## O vacancy near the amorphous Al₂O₃/amorphous SiO₂ interface, d_int = 0.6 Å (in a-Al₂O₃, from interface #1)
HSE06 results
remark: one site in one model; a metastable level; a lower structure may be missing; this method missed its lab check
(+2/+1) charge transition level above the VBM of amorphous Al₂O₃: 3.28 eV

## Ga vacancy near the interface of Al2O3 on GaN(0001), interface 1: Ga-polar GaN(0001) against Al₂O₃, site 6.1 Å into GaN with 4 N neighbours
HSE06 results
remark: one site in one model; the defect moves or rebonds away from this site; this method missed its lab check
(+3/0) charge transition level above the VBM of amorphous Al₂O₃: 1.24 eV
conduction band minimum of amorphous Al₂O₃ minus the (+3/0) charge transition level: 4.20 eV

## O vacancy near the amorphous Al₂O₃/amorphous InGaZn₄O₇ interface, d = 0.2 Å from interface 1 into a-Al₂O₃, first shell 1 Al / 1 Ga / 2 Zn
HSE06 results
remark: one site in one model; one charge is only metastable; a nearby site is lower; a lower state of another sort isn't counted; not converged with the cell's size; a lower structure may be missing; this method missed its lab check
(+2/0) charge transition level above the VBM of amorphous Al₂O₃: 2.42 eV
conduction band minimum of amorphous Al₂O₃ minus the (+2/0) charge transition level: 3.02 eV

## Al3≡N• dangling bond near the Al₂O₃/Al₀.₂₅Ga₀.₇₅N(0001) interface, distance from interface 2 1.3 Å, within Al₀.₂₅Ga₀.₇₅N, (0001̄) N-face in contact with Al₂O₃
HSE06 results
remark: one site in one model; this method failed its lab check on Si and SiC
(0/-1) charge transition level above the VBM of amorphous Al₂O₃: 2.53 eV
conduction band minimum of amorphous Al₂O₃ minus the (0/-1) charge transition level: 2.90 eV